Calculated properties

crystal; functional; shortest film–substrate distance [angstrom]; interfacial dipole [eV]
Im-3m Nb (110) on a Pmc21 AlInN2 (010) [wurtzite (10-10)] substrate, lattice match 4; r²SCAN+rVV10; 2.00; 0.628